DFT results

LuScCu2O2S2 in P4mm
functional: TASK
computed VBM–CBM gap: 2.19 eV

HgGa4Sb4Te in R3m, +1% uniaxial strain along [11-20]
functional: hybrid DFT (HSE06)
computed VBM–CBM gap: 0.43 eV

InGaB2N4 in Amm2, No. 38, uniaxial strain ∥ [010]: +3.6%, transverse dimensions constant
functional: hybrid DFT (HSE06)
computed VBM–CBM gap: 2.96 eV

CsRbCd2P2 in P4mm, No. 99, biaxially strained by +1.6% in the (001) plane
functional: PBEsol0+SOC
computed VBM–CBM gap: 1.64 eV